Calculated properties

[r²SCAN+rVV10] pristine TiN(100), Zn atom (in C2H5Zn; bonded to C, and to 2 Ti of the surface) of the adsorbed product of the step ZnEt2 → ZnEt* + Et*, coverage = 0.86/nm2 (remark: the product may have lower forms): Zn-C bond distance = 2.02 Å, distance from Zn to the nearest surface Ti atom = 2.56 Å, length of the longest bond from zinc to surface titanium = 2.89 Å, perpendicular height above the outermost heavy atom of the adsorbate-free substrate = 2.2 Å